First-principles data

compound & space group & system & method & Cu interstitial migration energy E$_{m}$ (machine learning interatomic potential) [eV] \\
\hline
C$_{5}$HfTa$_{4}$ & P6$_{3}$/mmc, No. 194 & ion: Cu, by: interstitial, directions: 1 & a learned potential (on structures that it relaxed and DFT didn't) & 3.63 \\
UIr2Be2 & I4/mmm & ion: Cu, by: interstitial & the learned potential PET-OMat (on structures that it relaxed and DFT didn't) & 0.47 \\